DFT results

Formula, Space group, Method, Result
SrBiO₃, "R3, no. 146", r2SCAN, mean net atomic charge of Sr from Bader analysis 1.62 e; mean net atomic charge of Bi from Bader analysis 2.22 e; mean net atomic charge of O from Bader analysis -1.28 e
TaNb₁₄In, "P4/mmm, no. 123", r2SCAN, mean net atomic charge of Ta from Bader analysis -0.12 e; mean net atomic charge of Nb from Bader analysis 0.06 e; mean net atomic charge of In from Bader analysis -0.78 e
Hf₄Rh₁₂P, "Im3̄m, no. 229", r2SCAN, mean net atomic charge of Hf from Bader analysis 1.81 e; mean net atomic charge of Rh from Bader analysis -0.63 e; mean net atomic charge of P from Bader analysis 0.35 e
HfZrTiNi₂Pd₂As₄, "Pm, no. 6", r2SCAN, mean net atomic charge of Hf from Bader analysis 1.65 e; mean net atomic charge of Zr from Bader analysis 1.67 e; mean net atomic charge of Ti from Bader analysis 1.45 e; mean net atomic charge of Ni from Bader analysis -0.15 e; mean net atomic charge of Pd from Bader analysis -0.48 e; mean net atomic charge of As from Bader analysis -0.88 e
Ca3Y3MgS8, R-3m, r2SCAN, mean net atomic charge of Ca from Bader analysis 1.49 e; mean net atomic charge of Y from Bader analysis 1.96 e; mean net atomic charge of Mg from Bader analysis 1.71 e; mean net atomic charge of S from Bader analysis -1.51 e
SrIr₂GaSn, "P4/nmm, no. 129", r2SCAN, mean net atomic charge of Sr from Bader analysis 1.42 e; mean net atomic charge of Ir from Bader analysis -1.20 e; mean net atomic charge of Ga from Bader analysis 0.48 e; mean net atomic charge of Sn from Bader analysis 0.50 e
Mg₂NiZn, "Imm2, no. 44", r2SCAN, mean net atomic charge of Mg from Bader analysis 1.52 e; mean net atomic charge of Ni from Bader analysis -1.85 e; mean net atomic charge of Zn from Bader analysis -1.18 e
PtAuZn2, Cmmm, r2SCAN, mean net atomic charge of Pt from Bader analysis -0.71 e; mean net atomic charge of Au from Bader analysis -0.53 e; mean net atomic charge of Zn from Bader analysis 0.62 e
Ti₂NbGa, "P4/mmm, no. 123", r2SCAN, mean net atomic charge of Ti from Bader analysis 0.91 e; mean net atomic charge of Nb from Bader analysis -0.47 e; mean net atomic charge of Ga from Bader analysis -1.35 e
ScPt2Cu, I4/mmm, r2SCAN, mean net atomic charge of Sc from Bader analysis 1.68 e; mean net atomic charge of Pt from Bader analysis -0.91 e; mean net atomic charge of Cu from Bader analysis 0.13 e
Cs2TlScI6, R-3, r²SCAN+rVV10, mean net atomic charge of Cs from Bader analysis 0.85 e; mean net atomic charge of Tl from Bader analysis 0.59 e; mean net atomic charge of Sc from Bader analysis 1.81 e; mean net atomic charge of I from Bader analysis -0.68 e
Hf₂Co₃Zn, "R3̄m, no. 166", r2SCAN, mean net atomic charge of Hf from Bader analysis 1.34 e; mean net atomic charge of Co from Bader analysis -0.71 e; mean net atomic charge of Zn from Bader analysis -0.55 e
Y2NiGa7, P4mm, r2SCAN, mean net atomic charge of Y from Bader analysis 1.67 e; mean net atomic charge of Ni from Bader analysis -0.83 e; mean net atomic charge of Ga from Bader analysis -0.36 e
MoRh₄Zn₃, "P4/mmm, no. 123", r2SCAN, mean net atomic charge of Mo from Bader analysis 1.01 e; mean net atomic charge of Rh from Bader analysis -0.57 e; mean net atomic charge of Zn from Bader analysis 0.42 e
Mn₇W(PO₄)₁₂, "P1, no. 1", r²SCAN+U, mean net atomic charge of Mn from Bader analysis 2.17 e; mean net atomic charge of W from Bader analysis 3.36 e; mean net atomic charge of P from Bader analysis 3.90 e; mean net atomic charge of O from Bader analysis -1.36 e
BaSrMgF₆, "P3̄1c, no. 163", r2SCAN, mean net atomic charge of Ba from Bader analysis 1.75 e; mean net atomic charge of Sr from Bader analysis 1.71 e; mean net atomic charge of Mg from Bader analysis 1.79 e; mean net atomic charge of F from Bader analysis -0.87 e
KNaCmNbO₅, "P4/nmm, no. 129", r2SCAN, mean net atomic charge of K from Bader analysis 0.85 e; mean net atomic charge of Na from Bader analysis 0.87 e; average Bader charge of Cm 2.15 e; mean net atomic charge of Nb from Bader analysis 2.70 e; mean net atomic charge of O from Bader analysis -1.32 e
Nb₂BeGe, "P2₁/m, no. 11", r2SCAN, mean net atomic charge of Nb from Bader analysis 0.72 e; mean net atomic charge of Be from Bader analysis 0.47 e; mean net atomic charge of Ge from Bader analysis -1.91 e
Hf3Pd2Cu2As4, Pm, r2SCAN, mean net atomic charge of Hf from Bader analysis 1.66 e; mean net atomic charge of Pd from Bader analysis -0.52 e; mean net atomic charge of Cu from Bader analysis 0.02 e; mean net atomic charge of As from Bader analysis -0.99 e
Zr₂P, "Cmmm, no. 65", r2SCAN, mean net atomic charge of Zr from Bader analysis 0.98 e; mean net atomic charge of P from Bader analysis -1.96 e
SrYPd₂Al₄, "Amm2, no. 38", r2SCAN, mean net atomic charge of Sr from Bader analysis 1.30 e; mean net atomic charge of Y from Bader analysis 1.65 e; mean net atomic charge of Pd from Bader analysis -3.16 e; mean net atomic charge of Al from Bader analysis 0.84 e
ordered ScMg₀.₂₅Zn₀.₇₅, "R3̄m, no. 166", r2SCAN, mean net atomic charge of Sc from Bader analysis 1.36 e; mean net atomic charge of Mg from Bader analysis 1.01 e; mean net atomic charge of Zn from Bader analysis -2.14 e
Ba₂Au₃Ga, "Fmmm, no. 69", r2SCAN, mean net atomic charge of Ba from Bader analysis 1.33 e; mean net atomic charge of Au from Bader analysis -0.89 e; mean net atomic charge of Ga from Bader analysis 0.01 e
Au5Ga2Sb2, P-1, r2SCAN, mean net atomic charge of Au from Bader analysis -0.48 e; mean net atomic charge of Ga from Bader analysis 0.71 e; mean net atomic charge of Sb from Bader analysis 0.48 e